Computed values

When orthorhombic InAl₂P₂Sb (Imm2) is calculated with mTASK, the harmonic average of the effective mass of holes over crystal directions is 0.336 m_0.
When a neutral Sc-on-La antisite in LaScPd6 (P4/mmm) (32-atom cell) is calculated with r2SCAN+SOC, the N(E) within ~0.4 eV of E_F is 0.472 states/eV per atom.